Computed values

We ran DFT-r2SCAN on a neutral Zr vacancy in CaHe2ZrF6 (Fm-3m) (40-atom cell, from the pure elements) (remark: doubtful: the cell's symmetry or starting geometry may have kept it from a lower structure) and found that its formation energy E_f is 26.0 eV.

When neutral interstitial H in La2NiO6Pt (C2/m) (30 atoms per supercell, pure elements as reference) is calculated with DFT-PBEsol (remark: not the ground state), the formation energy E_f is 0.6 eV.

When a neutral Rh antisite on the Ge site (9-fold site) in BaGe4Rh6 (P-6m2) (33 atoms per supercell, pure elements as reference) is calculated with DFT-PBEsol, the formation energy E_f is 4.0 eV.

We ran r²SCAN+D3(BJ) on a neutral missing Se atom (site 7 of 10) in Se10Sn2TiZr2 (P3m1) (45 atoms per supercell, pure elements as reference) and found that its formation energy E_f is 1.5 eV.